First-principles data

Hf3GeO8 (space group I-42m, no. 121) by r2SCAN → highest mode slope 3.2 cm-1/GPa, highest mode Gruneisen parameter 0.94, least Gruneisen parameter of modes from 50 cm-1 -0.33, bulk modulus 227 GPa
Mg2PdO4 (space group Cmmm) by r2SCAN → calculated band gap 1.99 eV
Rb2PO3F (rubidium monofluorophosphate) (space group Pnma, no. 62), hole transport by HSE06 + SOC (remark: The holes are so heavy that they may hop rather than move in bands, which the calculation assumes) → Seebeck coefficient at 300 K (doping 1e+18 per cm³) 716 μV/K, Seebeck coefficient at 300 K (doping 1e+19 per cm³) 518 μV/K, Seebeck coefficient at 300 K (doping 1e+20 per cm³) 320 μV/K, Seebeck coefficient at 300 K (doping 1e+21 per cm³) 129 μV/K
Na3SbO3 (space group I-43m, no. 217) by r2SCAN → strongest infrared line 579 cm-1, strongest infrared line's intensity 1169 km/mol, total infrared intensity 2528 km/mol, highest polar longitudinal frequency 663 cm-1